First-principles data

With r2SCAN meta-GGA, we obtain for MgNiTi4N6 [C2/m] (remark: the magnetic order is undecided) a magnetization M of 0.05 Bohr magnetons per atom.